Computed values

At the DFT (r2SCAN) level, the Cd1 Mg5 S6 (010) surface in #12 (11.1 Å thick film) shows a surface energy of 0.99 J/m². According to r2SCAN+SOC, Rb2NaIrCl6 in P-3m1 has an energy of formation of -1.65 eV per atom.